Computed values

## Al3 Li1 (#194)
r²SCAN results
ρ(300 K): 7.3 μΩ-cm

## La1 O12 Sb5 (#166)
r²SCAN results
electronic part of the relative permittivity (εel): 4.09
lowest optical phonon frequency at Γ: 95 cm⁻¹
highest optical phonon frequency for q → 0 including the nonanalytic term: 812 cm⁻¹

## Cl6 In1 Sc1 (#146)
r2SCAN+rVV10 results
net spin moment: 0.00 μ_B/atom

## H1 Mo1 (#194)
r²SCAN results
spin polarization of the current (negative for minority spin): 0.0 %